DFT results

hydroxylated α-cristobalite SiO2(101) (single silanols, 4.9 OH/nm²), Cl atom (in Cl3H2MoO2; bonded to Mo; one of 3 alike) of the adsorbed product of the step O-MoOCl3* + H2O → O-MoCl3(OH)2* (earlier: MoOCl4 binds at O-H and loses Cl as HCl), coverage 0.61 per nm²
functional: r²SCAN on r²SCAN+rVV10 geometries
remark: the product may have lower forms
Bader charge of Cl (ground state): -0.42 e
Bader charge of Cl (with the core hole, counting its charge): 0.11 e
adsorbate's gain of Bader electrons with the core hole (which overstates the charge transfer): 0.17
range of the initial-state Cl 2p3/2 shifts over the like atoms (highest less lowest): 0.15 eV